Simulation summary

formula & space group & theory & Re(ε) at 633 nm & imaginary relative permittivity (2nk) at 633 nm \\
\hline
LaPd2ZnGa & I-4m2 & r2SCAN & -10 & 12 \\
BaRu$_{2}$In$_{9}$ & P6/mmm, hexagonal & r2SCAN & 5.5 & 26 \\
HfNb$_{5}$ & Cmmm, orthorhombic & r2SCAN & -6.7 & 14 \\
Y$_{2}$RhIr & P4/mmm, tetragonal & r2SCAN & -6.6 & 9.5 \\
TiPd$_{2}$ & I4/mmm, tetragonal & r2SCAN & 15 & 21 \\
Mg6RhBi2 & Immm & r2SCAN+rVV10 & 10 & 9.7 \\
YCuZnGa$_{2}$ & I$\bar{4}$m2, tetragonal & r2SCAN & -0.97 & 14 \\
YPt2Zn2 & I4/mmm & r2SCAN & -4.0 & 14 \\
TaNb$_{12}$Sn$_{3}$ & Pmmm, orthorhombic & r2SCAN & -3.1 & 26 \\
Mn$_{3}$Cu$_{4}$Ge$_{2}$ & P$\bar{6}$2m, hexagonal & r2SCAN & -4.3 & 17 \\
RuRh & P$\bar{3}$m1, trigonal & r2SCAN & -7.8 & 50 \\
La$_{2}$RhIr$_{4}$Ge$_{3}$ & P$\bar{4}$m2, tetragonal & r2SCAN & 0.31 & 17 \\
HfAgAuZn & F-43m & r2SCAN & -5.0 & 12 \\
CeSmN$_{2}$ & R$\bar{3}$m, rhombohedral & r2SCAN & 5.2 & 8.4 \\
NiPdAu & P4/nmm & r2SCAN & -11 & 17 \\
SrRhAl$_{3}$ & P4/nmm, tetragonal & r2SCAN & -1.3 & 19 \\